DFT results

hexagonal Cu4 Si2 Ti3(10-10) (space group #189), 20.9 Å film by DFT-HSE06 -> electronic density of states near the Fermi level (within about 0.2 eV) 0.338 states/eV per atom
cubic Ga1 Pd1 Ru1 Zn1(110) (space group #216), 8.5 Å film by r2SCAN+rVV10 -> electronic density of states near the Fermi level (within about 0.2 eV) 0.519 states/eV per atom
rock-salt gallium(II) telluride(001), 11.6 Å film by DFT-r2SCAN -> electronic density of states near the Fermi level (within about 0.2 eV) 0.342 states/eV per atom
ordered In0.5Ga0.5Bi, (110) film, about 13 Å thick (on the ordered crystal's own axes), with As for the outermost Bi by DFT-r2SCAN (remark: doubtful) -> electronic density of states near the Fermi level (within about 0.2 eV) 0.405 states/eV per atom
HfTaSe2Te2 (space group Cm) by optB86b-vdW -> electronic density of states near the Fermi level (within about 0.2 eV) 0.475 states/eV per atom
tetragonal Ge2 Mn2 Y1(100) (space group #139), 7.8 Å film by DFT-PBEsol -> electronic density of states near the Fermi level (within about 0.2 eV) 0.670 states/eV per atom, spin polarization ratio near the Fermi energy -15.86 %, maximum local spin moment 2.816 Bohr magnetons
BaRhPtIn2 (space group P4/nmm), (100) surface, 4.6 Å film by HISS+SOC -> electronic density of states near the Fermi level (within about 0.2 eV) 0.383 states/eV per atom
tetragonal Co1 Hf1 Si1(100) (space group #129), 7.4 Å film by DFT-r2SCAN -> electronic density of states near the Fermi level (within about 0.2 eV) 0.637 states/eV per atom
hexagonal Al2 In3 Ti3(10-10) (space group #189), 12.8 Å film by MS0 -> electronic density of states near the Fermi level (within about 0.2 eV) 0.616 states/eV per atom
Hf2 Ir1 O8 Ti1, (010) film, about 10 Å thick ({110} on the underlying tetragonal axes), with S for the outermost O by DFT-PBEsol -> electronic density of states near the Fermi level (within about 0.2 eV) 0.298 states/eV per atom, spin polarization ratio near the Fermi energy -69.09 %, maximum local spin moment 0.430 Bohr magnetons
hexagonal N1 Sc2 Sn1(11-20) (space group #194), 8.2 Å film by optB88-vdW -> electronic density of states near the Fermi level (within about 0.2 eV) 0.618 states/eV per atom
monoclinic N5 Ti6(110) (space group #12), 12.8 Å film by BEEF-vdW -> electronic density of states near the Fermi level (within about 0.2 eV) 0.526 states/eV per atom
cubic Sn1 Ta1 (space group #198) by DFT-HSE06 -> electronic density of states near the Fermi level (within about 0.2 eV) 0.270 states/eV per atom
tetragonal Ag1 Mg1 Zr1 (space group #129) by rMS-RPBEl -> electronic density of states near the Fermi level (within about 0.2 eV) 0.357 states/eV per atom
orthorhombic Al2 Ni1 Tb1 (space group #63) by DFT-HSE06 -> electronic density of states near the Fermi level (within about 0.2 eV) 0.369 states/eV per atom, spin polarization ratio near the Fermi energy -34.45 %, maximum local spin moment 6.101 Bohr magnetons
Co1 Sn1, (10-10) film, about 10 Å thick by DFT-r2SCAN -> electronic density of states near the Fermi level (within about 0.2 eV) 1.026 states/eV per atom
Y2PdGe (space group Amm2), (110) surface, 11.5 Å film by HSE12 -> electronic density of states near the Fermi level (within about 0.2 eV) 0.309 states/eV per atom
tetragonal Cu8 Sn1 (space group #139) by EV93 (remark: doubtful) -> electronic density of states near the Fermi level (within about 0.2 eV) 0.275 states/eV per atom
tetragonal In4 Mn1 Rh5 (space group #123) by optB88-vdW -> electronic density of states near the Fermi level (within about 0.2 eV) 0.413 states/eV per atom, spin polarization ratio near the Fermi energy 9.89 %, maximum local spin moment 3.805 Bohr magnetons
monoclinic Co2 Ni5 Pd2 (space group #12) by DFT-PBEsol -> electronic density of states near the Fermi level (within about 0.2 eV) 1.139 states/eV per atom, spin polarization ratio near the Fermi energy -72.40 %, G_VRH 98.48 GPa, polycrystalline Young's modulus (Hill) 257.3 GPa, maximum local spin moment 1.858 Bohr magnetons, ν (Hill average) 0.306
Pu2Ni2In (space group P4/mbm) by HSEsol (remark: not the ground state) -> electronic density of states near the Fermi level (within about 0.2 eV) 0.492 states/eV per atom, spin polarization ratio near the Fermi energy 19.77 %, maximum local spin moment 4.697 Bohr magnetons
tetragonal Bi2 Ca1 Rh1(100) (space group #129), 9.0 Å film by r2SCAN+SOC -> electronic density of states near the Fermi level (within about 0.2 eV) 0.395 states/eV per atom
monoclinic N3 Nb1 Ti1 Zr1(010) (space group #15), 14.0 Å film by HSE12s -> electronic density of states near the Fermi level (within about 0.2 eV) 0.328 states/eV per atom
Zr4CN3 (space group P4/mmm), (110) surface, 11.5 Å film by DFT-r2SCAN -> electronic density of states near the Fermi level (within about 0.2 eV) 0.349 states/eV per atom
hexagonal Y1 Zr3(0001) (space group #194), 5.2 Å film by vdW-DF2 -> electronic density of states near the Fermi level (within about 0.2 eV) 1.594 states/eV per atom
tetragonal Ir4 Ru5(100) (space group #139), 8.0 Å film by DFT (LDA) -> electronic density of states near the Fermi level (within about 0.2 eV) 1.347 states/eV per atom
tetragonal Al5 Ni4 Rh1(110) (space group #123), 8.2 Å film by DFT-r2SCAN -> electronic density of states near the Fermi level (within about 0.2 eV) 0.511 states/eV per atom
monoclinic Ge2 Ni1 Pd2 V1(001) (space group #11), 7.2 Å film by PBEsol+SOC -> electronic density of states near the Fermi level (within about 0.2 eV) 0.712 states/eV per atom, maximum local spin moment 1.564 Bohr magnetons, maximum absolute m_orb over all atomic sites 0.025 Bohr magnetons
trigonal Co2 Cu4 Ni1 Pt1 (space group #156) by DFT-HSE06 -> electronic density of states near the Fermi level (within about 0.2 eV) 0.266 states/eV per atom, spin polarization ratio near the Fermi energy -9.62 %, maximum local spin moment 2.132 Bohr magnetons
orthorhombic Ag1 Cu2 Ga1 S4(110) (space group #31), 9.7 Å film by DFT-PBEsol -> electronic density of states near the Fermi level (within about 0.2 eV) 0.660 states/eV per atom
Zr2Fe3Si (space group P63/mmc), (10-10) surface, 4.3 Å film by HISS -> electronic density of states near the Fermi level (within about 0.2 eV) 0.336 states/eV per atom, spin polarization ratio near the Fermi energy 24.90 %, maximum local spin moment 2.911 Bohr magnetons
Co2PdNi (space group I-4m2), (100) surface, 3.6 Å film by BLYP -> electronic density of states near the Fermi level (within about 0.2 eV) 1.419 states/eV per atom, maximum local spin moment 1.933 Bohr magnetons